DFT results

We ran LDA on r2SCAN+rVV10 geometries on a nonpolar o-phase (Pbcn) Hf0.5Zr0.5O2 (101) film with 12 layers of metal ions and vacuum on both sides (indexed with a = 4.9 Å, b = 5.7 Å, c = 5.2 Å, alternating Hf/Zr layers, no adsorbates) (remark: not checked against measurements) and found that its surface energy (mean of both faces) is 1.61 J/m2, its energy above the bulk monoclinic (P21/c) polymorph is 537.8 meV per cation, its energy of the parent bulk crystal relative to the bulk monoclinic (P21/c) phase is 194.4 meV per cation and its magnitude of the vacuum-level step across the film is 0.06 eV.
We ran LDA on r2SCAN+rVV10 geometries on a slab model of the orthorhombic Pca21 ZrO2 (010) surface (free-standing, 6 cation layers) (polar axis along c, each face with 2 extra O in peroxide form per 27 Å² surface cell) (remark: not checked against measurements) and found that its surface energy (mean of both faces, relative to the crystal and free O2 at 0 K) is 1.65 J/m2, its relative energy ΔE taking the bulk m-phase (P21/c) and isolated O2 at 0 K as zero is 499.3 meV per cation, its energy of the parent bulk crystal relative to the bulk monoclinic (P21/c) phase is 40.1 meV per cation, its energy of the peroxide-bearing film minus that of the bare film and the O2 consumed, per added O is -0.237 eV and its magnitude of the vacuum-level step across the film is 0.02 eV.
We ran r2SCAN on r2SCAN+rVV10 geometries on an unsupported 5-cation-layer HfO2 (111) slab cleaved from the monoclinic P21/c phase (after adsorption of 4 HF per 49 Å² on each of the two surfaces) (remark: not checked against measurements) and found that its surface energy (mean of both faces, relative to the crystal and free HF at 0 K) is -0.92 J/m2, its relative energy ΔE taking the bulk m-phase (P21/c) and isolated HF at 0 K as zero is -277.9 meV per cation and its ΔE_ads per HF vs. the bare slab (exothermic if negative) is -1.822 eV.